monoclinic SnSbSF3 [Pm] | HSE06 | calculated E_g^dir: 3.22 eV